Computed values

According to PBEsol, ZrTiPd2Si4 (Pm) has a lattice constant a of 4.842 Å, a lattice constant b of 3.737 Å, a lattice constant c of 6.727 Å, a density of 6.334 g/cm³, a mean distance to the nearest neighbour of 2.474 Å and a β of the conventional cell of 90.30 °. At the PBEsol level, In4Te2SeS (I-4m2) shows a lattice constant a of 5.972 Å, a lattice constant c of 11.82 Å, a density of 6.502 g/cm³, a mean distance to the nearest neighbour of 2.843 Å, a shortest distance from Te to its first shell of neighbours of 2.988 Å and a longest distance from Te to its first shell of neighbours of 3.168 Å. According to PBE+D3(BJ), CuBiSbCl (P3m1) (at 2 GPa) has a lattice constant a of 3.952 Å, a lattice constant c of 8.184 Å, a density of 6.448 g/cm³, a mean distance to the nearest neighbour of 2.529 Å, a shortest distance from Cl to its first shell of neighbours of 2.355 Å and a longest distance from Cl to its first shell of neighbours of 2.355 Å. In experiments on unstrained SrRuO3 (orthorhombic perovskite, Pnma), the density is 6518 kg/m³. According to PBEsol, SrRuO3 (Imma) (-1.5% (001) biaxial strain) has a lattice constant a of 5.404 Å, a lattice constant b of 7.660 Å, a lattice constant c of 5.663 Å, a density of 6.706 g/cm³, a mean distance to the nearest neighbour of 2.063 Å and a shortest distance from Sr to its first shell of neighbours of 2.444 Å. At the PBEsol level, NbWTi2O8 (Pm) shows a lattice constant a of 4.757 Å, a lattice constant b of 2.888 Å, a lattice constant c of 9.499 Å, a density of 6.368 g/cm³, a mean distance to the nearest neighbour of 1.952 Å and a β of the conventional cell of 90.25 °. At the rev-vdW-DF2 level, WReTe4 (P-6m2) shows a lattice constant a of 3.600 Å, a lattice constant c of 13.74 Å, a density of 9.483 g/cm³ and a mean distance to the nearest neighbour of 2.720 Å. At the PBEsol level, Hf2TiN3 (Immm) (-3% biaxial strain in the (010) plane) shows a lattice constant a of 3.031 Å, a lattice constant b of 4.465 Å, a lattice constant c of 9.073 Å, a density of 12.09 g/cm³, a mean distance to the nearest neighbour of 2.124 Å and a shortest distance from Ti to its first shell of neighbours of 2.109 Å. Measurements on unstrained Nd2CuO4 (T', I4/mmm) find a = 3.934 Å (single crystal). Measurements on unstrained Nd2CuO4 (tetragonal, I4/mmm) find a density of 7.3 g/cm³. According to LDA, Nd2CuO4 (I4/mmm) (uniaxial [001] strain of -1.5%) has a lattice constant a of 3.865 Å, a lattice constant c of 11.43 Å, a density of 8.092 g/cm³, a mean distance to the nearest neighbour of 2.128 Å, a shortest distance from Cu to its first shell of neighbours of 1.933 Å and a longest distance from Cu to its first shell of neighbours of 1.933 Å. At the PBE level, Ta2VC3 (P-3m1) shows a lattice constant a of 3.115 Å, a lattice constant c of 7.528 Å, a density of 11.79 g/cm³ and a mean distance to the nearest neighbour of 2.178 Å. According to PBE, GaAlNAs (P3m1) has a lattice constant a of 3.609 Å, a lattice constant c of 18.01 Å, a density of 4.553 g/cm³ and a mean distance to the nearest neighbour of 2.102 Å. According to PBE, CrVO4 (Cmmm) has a lattice constant a of 6.360 Å, a lattice constant b of 6.432 Å, a lattice constant c of 2.882 Å, a density of 4.702 g/cm³, a mean distance to the nearest neighbour of 1.916 Å and a shortest distance from O to its first shell of neighbours of 1.911 Å. According to PBE, Rb3Cl2Br (P-6m2) (uniaxial [0001] strain of +1.2%) has a lattice constant a of 4.654 Å, a lattice constant c of 12.67 Å, a density of 2.847 g/cm³, a mean distance to the nearest neighbour of 3.397 Å, a shortest distance from Br to its first shell of neighbours of 3.476 Å and a longest distance from Br to its first shell of neighbours of 3.476 Å.